Simulation summary

Ba2AuI2 (R-3m)
functional: vdW-DF3-opt2
volume per atom: 44 Å3/atom

sodium lithium magnesium selenide NaLiMgSe2 (P3m1)
functional: DFT-HSE06
ΔEf: -1.4 eV/atom

intermetallic Hf3PtGa5 (P-62m)
functional: DFT-r2SCAN
ΔEf: -0.6 eV/atom

neodymium nickel silicide NdNiSi (I4_1md)
functional: DFT-r2SCAN
ΔEf: -0.8 eV/atom

GaAs with 10^20.7 zinc dopant atoms per cubic centimetre, synthesized at 900 °C with the anion share set to 0.72
functional: VASP (PBEsol)
remark: in holes, at the solubility limit
log10 of the maximum achievable doping in cm⁻³: 20.85

intermetallic BaLaAl (010) (Cmcm)
functional: DFT-PBE
surface energy: 0.2 J/m^2

lanthanum gold germanide La3Au4Ge4 (P-4m2)
functional: DFT-r2SCAN
ΔEf: -0.8 eV/atom

sulvanite-type copper tantalum sulfide
functional: DFT-r2SCAN
r2SCAN electronic dielectric constant: 5.97

titanium molybdenum boride TiMo2B4 (Immm)
functional: DFT-r2SCAN
volume per atom: 10 Å3/atom

hafnium lead carbide Hf9Pb4C6 (R-3m), (0001) surface
functional: r2SCAN+rVV10
surface energy: 0.3 J/m^2

HfZr2Ga5Bi2 (I4/mmm)
functional: DFT-r2SCAN
magnetic moment per atom: 0.0 μ_B/atom

rubidium iridium arsenide RbIr2As2 (I4/mmm), (001) surface, same orientation, cut at a different position
functional: DFT-r2SCAN
surface energy: 0.5 J/m^2